[r2SCAN] monoclinic InPt2SbSr (P21/m, no. 11): CIELAB lightness L* = 80, a* (CIELAB colour) = -3, CIELAB yellow-blue coordinate b* = 15, chroma C* = 16
[r2SCAN] tetragonal AgCuGe2Sr (I-4m2, no. 119): N(EF) = 0.30 per eV per atom
[HSE06] rhombohedral InO12P3Zr2 (R-3c, no. 167): theoretical Eg = 5.2 eV
[r2SCAN shifted to the HSE06 gap] rhombohedral Ba2C6MgN6O6 (R-3, no. 148): direct absorption edge (α = 1 μm⁻¹) = 5.76 eV, theoretical absorption onset relative to the band gap = 0.06 eV, direct absorption edge (α = 10 μm⁻¹) = 5.86 eV, direct contribution to the absorption coefficient at 589 nm = 0.00 per μm, maximum theoretical PV efficiency for a 0.5-micrometer-thick absorber (direct absorption only) = 0.0 %
[r2SCAN+rVV10] triclinic Ga2STe3Zn (P1, no. 1): ratio of bulk modulus to shear modulus = 1.65, vl = 3.70 km/s, shear-wave speed cs = 2.14 km/s, mean sound speed = 2.37 km/s, T_Debye = 234 K, minimum lattice thermal conductivity κ_min = 0.48 W/mK
[r2SCAN] orthorhombic Ga9Y3Zn2 (Immm, no. 71): optical absorption per unit volume of a small spherical particle in water between 400 and 700 nm = 11 μm²/μm³, optical absorption per unit volume of a small spherical particle in water between 700 and 1350 nm = 3.6 μm²/μm³
[r2SCAN] tetragonal As2CuPdSr (P4/nmm, no. 129): absorptive part of the interband relative permittivity at 0.5 eV = 84, absorptive part of the interband relative permittivity at 0.75 eV = 51, absorptive part of the interband relative permittivity at 1 eV = 34, absorptive part of the interband relative permittivity at 1.25 eV = 15, absorptive part of the interband relative permittivity at 1.5 eV = 8.8, absorptive part of the interband relative permittivity at 2 eV = 7.3
[r2SCAN] orthorhombic Au3Cu4Pd (Pmma, no. 51): 4d orbital population per Pd atom (occupied states) = 9.5, EF-referenced center of mass of the occupied Pd 4d partial DOS = -2.68 eV, 3d orbital population per Cu atom (occupied states) = 9.8, EF-referenced center of mass of the occupied Cu 3d partial DOS = -2.43 eV, 5d orbital population per Au atom (occupied states) = 9.7, EF-referenced center of mass of the occupied Au 5d partial DOS = -4.83 eV
[r2SCAN+rVV10] triclinic Cs2PSe5 (P-1, no. 2): electron effective mass at 17° from the a axis = 0.61 m0, electron effective mass at 13° from [01−1] = 1.7 m0, electron effective mass at 19° from [1−1−1] = 9.0 m0
[r2SCAN] hexagonal Al2Pd3Sc3 (P63/mcm, no. 193): spectral width of the hyperbolic regime = 0.00 eV, mean imaginary part of the interband dielectric function from 800 to 2500 nm = 40
[HSE06] CaMgSi2O6 (C2/c): theoretical direct band gap = 6.50 eV, theoretical band gap with SOC = 6.50 eV
[r2SCAN] tetragonal Au3Hf (I4/mmm, no. 139): reflectivity (450 nm) = 39 %, reflectivity (550 nm) = 48 %, reflectivity (633 nm) = 56 %, reflectivity (650 nm) = 56 %
[HSE06] tetragonal cerium(III) arsenate (CeAsO4) (I41/amd, no. 141): theoretical Eg = 3.6 eV
[r2SCAN] hexagonal La3Ni2Pt13 (P6/mmm, no. 191): shortest Ni–Pt bond length = 2.53 Å, minimum Pt–Pt interatomic distance = 2.70 Å, shortest La–Ni bond length = 3.12 Å, shortest La–Pt bond length = 3.12 Å
[r2SCAN] Ge64O (P-43m): N(EF) = 0.19 per eV per atom
[r2SCAN+U] trigonal Br6InPbPu (P-31c, no. 163): E_form = -1.4 eV/atom
[r2SCAN+rVV10] triclinic C18H14CuN8O8S2 (P-1, no. 2): me* at 4° from b = 11 m0, me* (5° from a*) = 36 m0
[r2SCAN shifted to the HSE06 gap] triclinic GaInS3SeZn (P1, no. 1): refractive index n (λ → ∞) = 2.38, electronic part of the relative permittivity (εel) = 5.67, RI at 589 nm = 2.52, Δn (long-wavelength limit) = 0.022, double refraction for 589 nm light = 0.027, Abbe's number = 12
[r2SCAN] orthorhombic Mo8Ta3W (Immm, no. 71): spectral width of the hyperbolic regime = 0.00 eV, mean imaginary part of the interband dielectric function from 800 to 2500 nm = 37
[r2SCAN] tetragonal CuF2Sr2Te2 (P-4m2, no. 115): shortest Sr–F bond length = 2.49 Å, shortest Cu–Te bond length = 2.57 Å
[r2SCAN] hexagonal LiNa2P (P63/mmc, no. 194): avg. Bader charge (Na) = 0.78 e, avg. Bader charge (Li) = 0.86 e, avg. Bader charge (P) = -2.42 e
[r2SCAN+rVV10] rhombohedral Bi2SrZr (R-3m, no. 166): atomic volume = 32 A^3/atom
[r2SCAN] rhombohedral Au2Ca2Zn15 (R-3m, no. 166): E_form = -0.3 eV/atom
[r2SCAN+U] NiTi2O2(PO4)2 (P21/c): 11 component of the elastic stiffness tensor in Voigt notation = 254 GPa, 12 component of the elastic stiffness tensor in Voigt notation = 78.9 GPa, 13 component of the elastic stiffness tensor in Voigt notation = 93.5 GPa, 22 component of the elastic stiffness tensor in Voigt notation = 158 GPa, 23 component of the elastic stiffness tensor in Voigt notation = 72.6 GPa, 33 component of the elastic stiffness tensor in Voigt notation = 177 GPa